Calculated properties

- SrFeCoP2 (I-4m2): optB88-vdW+U electronic density of states near the Fermi level (within about 0.2 eV) 0.446 states/eV per atom
- Ta6NiPt3 (Amm2), (100)-plane biaxial strain: +0.75%: r2SCAN electronic density of states near the Fermi level (within about 0.2 eV) 0.760 states/eV per atom, strain energy 2.262 meV/atom, mean biaxial stress (tension positive) 2.757 GPa
- VTiSiC3 (P3m1): AM05 electronic density of states near the Fermi level (within about 0.2 eV) 0.434 states/eV per atom
- CuZnIn2 (P6_3/mmc), fixed IrZnIn2 cell: optB88-vdW (remark: doubtful) electronic density of states near the Fermi level (within about 0.2 eV) 0.288 states/eV per atom
- Mg4YSc3Ir2 (Amm2), -2.25% biaxial strain in the (010) plane: r²SCAN+SOC electronic density of states near the Fermi level (within about 0.2 eV) 0.454 states/eV per atom, strain energy 4.584 meV/atom, mean biaxial stress (tension positive) -1.679 GPa
- CaZrBi2 (R-3m): HSE12s electronic density of states near the Fermi level (within about 0.2 eV) 0.187 states/eV per atom, Fermi-surface average of v_F 6.242 10⁵ m/s, G_H 29.96 GPa, Young's modulus E in the Hill approximation 75.61 GPa, second-order elastic constant C11 91.11 GPa, second-order elastic constant C12 27.62 GPa
- NiRh2 (I4/mmm), fixed IrRh2 cell: PBEsol electronic density of states near the Fermi level (within about 0.2 eV) 1.883 states/eV per atom, Fermi-surface average of v_F 2.996 10⁵ m/s, near-E_F spin polarization -5.36 %, maximum spin magnetic moment on a single atom 0.541 μ_B, unscreened plasma energy averaged over polarisation directions 6.598 eV, intraband plasma frequency ω_p (E ∥ ab) 6.716 eV
- Mo2RhCo (Pmmm), under uniaxial strain of +1.2% in the [001] direction: r²SCAN+SOC electronic density of states near the Fermi level (within about 0.2 eV) 0.578 states/eV per atom, Fermi-surface average of v_F 5.042 10⁵ m/s